DFT results

Calculations on L21 VMn₂Si with PET-OMat-S (machine-learned potential) yield an E_f of -0.54 eV per atom.

With r2SCAN, we obtain for AgPtCu₂Al₈ (space group #21) (remark: doubtful: it includes the strain energy of another functional's geometry) an E_f of -0.23 eV per atom.

With r2SCAN, we obtain for Cd₂ZnSeTe₂ (space group #156) a compression modulus of 47 GPa.

With r2SCAN, we obtain for SnHfSi2O8 (space group Pm) (Pm order with 44% unlike pairs) an atomic volume of 10.0 Å^3/atom.